Calculated properties

crystal & system & functional & remark & ground-state partial charge on Al from Bader analysis [e] & Q_Bader of Al (final state, incl. core-hole charge) [e] \\
\hline
bare alpha-Al2O3 (0001) & surface Al atom (bonded to 3 O, and to I of the adsorbate; 0.6 Å above the adsorbate-free surface's top heavy atom; one of 2 alike) beside reacted SiH2I2 (split into SiH (on O), H (on Al) and 2 × I (on Al)), adsorption density 0.73 nm⁻² & r2SCAN on r2SCAN+rVV10 geometries & other products may be lower & 2.42 & 2.57 \\